Compound & System & Method & Lowest optical phonon at the zone centre (negative if imaginary) [cm⁻¹] \\
\hline
ω-Ti & +1.6% (112̄0) biaxial strain & DFT (r2SCAN) & 136.6 \\